DFT results

DFT (LDA) run on CGeSi2 (P3m1) (remark: doubtful: it includes the strain energy of another functional's geometry) finished: formation enthalpy = 0.32 eV per atom
DFT (LDA) run on Re2TaTi (Pmmm) finished: formation enthalpy = -0.27 eV per atom
PET-OMAD-S (machine-learned potential) run on As4B2GaIn (P4/mmm) finished: formation enthalpy = 0.73 eV per atom
DFT (PBE) run on AsGaInSb (R3m) finished: formation enthalpy = -0.13 eV per atom
AM05 run on C2SiZr (P3m1) (remark: doubtful: it includes the strain energy of another functional's geometry) finished: formation enthalpy = -0.03 eV per atom
DFT (PBE) run on Ca2GaO6V (P21/c) finished: formation enthalpy = -2.51 eV per atom
PBE+D3(BJ) run on CdSeTeZn (R3m) finished: formation enthalpy = -0.55 eV per atom
PET-MAD-S 1.6 (machine-learned potential) run on Hg5Se4Te (I-4m2) finished: formation enthalpy = -0.24 eV per atom
DFT (LDA) run on Ga2SSe (P-6m2) finished: formation enthalpy = -0.63 eV per atom
MACE-MPA-0 (machine-learned potential) run on C2SiTa (P3m1) finished: formation enthalpy = 0.03 eV per atom
DFT (PBEsol) run on InN8Sc3Y4 (P2/m) finished: formation enthalpy = -1.66 eV per atom
PET-OMat-S (machine-learned potential) run on BaBiPt (P213) finished: formation enthalpy = -0.71 eV per atom
DFT (r2SCAN) run on cubic double perovskite Sr2CdWO6 (Fm-3m) finished: formation enthalpy = -2.57 eV per atom
DFT (r2SCAN) run on Al3PAsSb (Imm2) (remark: doubtful: it includes the strain energy of another functional's geometry) finished: formation enthalpy = -0.49 eV per atom
DFT (PBE) run on PdS2 (palladium disulfide) (I41/amd) (remark: doubtful) finished: formation enthalpy = 0.13 eV per atom [expt.: PdS2 (Pbca): formation enthalpy -19.4 kcal/mol (298 K)]
DFT (PBE) run on HfTa5C6 (C2/m) finished: formation enthalpy = -0.73 eV per atom
DFT (r2SCAN) run on PbSi7 (Pm) finished: formation enthalpy = 0.17 eV per atom
DFT (PBEsol) run on TiP (titanium phosphide) (P63/mmc) (remark: doubtful: it includes the strain energy of another functional's geometry) finished: formation enthalpy = -1.27 eV per atom [expt.: formation enthalpy -283 kJ/mol (hexagonal, 298 K)]
DFT (LDA) run on MgS3Ti (P1) (remark: doubtful: it includes the strain energy of another functional's geometry) finished: formation enthalpy = -1.38 eV per atom
DFT (PBEsol) run on F3HMgZn (Cmcm) finished: formation enthalpy = -2.16 eV per atom
PET-OMAD-S (machine-learned potential) run on InN8Sc7 (C2/m) finished: formation enthalpy = -1.80 eV per atom
DFT (PBE) run on Fe3NRh (Pm-3m) (remark: doubtful) finished: formation enthalpy = -0.11 eV per atom
rVV10 run on O12Re3W (Pmm2) (remark: doubtful) finished: formation enthalpy = -1.80 eV per atom
DFT (PBEsol) run on Hf4S5Se2Te (Cm) finished: formation enthalpy = -1.42 eV per atom
DFT (PBEsol) run on GeO8SiTi2 (Imm2) finished: formation enthalpy = -2.65 eV per atom
DFT (PBEsol) run on CoW7 (Cmmm) finished: formation enthalpy = 0.12 eV per atom
vdW-DF run on MgZnTe2 (Pmn21) (remark: doubtful: it includes the strain energy of another functional's geometry) finished: formation enthalpy = -0.71 eV per atom
DFT (LDA) run on Ge2SiSn (P2) finished: formation enthalpy = 0.22 eV per atom
PBE+U run on Co2TeS2O8 (C2/c) finished: formation enthalpy = -1.49 eV per atom
DFT (PBE) run on HfZrO4 (I41/a) (remark: doubtful: it includes the strain energy of another functional's geometry) finished: formation enthalpy = -3.59 eV per atom
DFT (LDA) run on Mg4CdHgO6 (P2/m) finished: formation enthalpy = -2.26 eV per atom
MACE-MPA-0 (machine-learned potential) run on LiMg2Ga (Fm-3m) finished: formation enthalpy = -0.18 eV per atom